DFT results

compound, symmetry, theory, result
ordered Cd₀.₂Zn₀.₈S, P3m1, r2SCAN+rVV10, volumetric mass density 4.35 g/cm³; E_compound − E_competing phases 23 meV/atom; energy of cohesion 3.26 eV atom⁻¹
CsNb₁₆Si₄Te₈Se₈, P4/m, r2SCAN+rVV10, volumetric mass density 5.94 g/cm³; E_compound − E_competing phases -15 meV/atom; energy of cohesion 5.49 eV atom⁻¹; total DOS at the Fermi energy 0.09 per eV per atom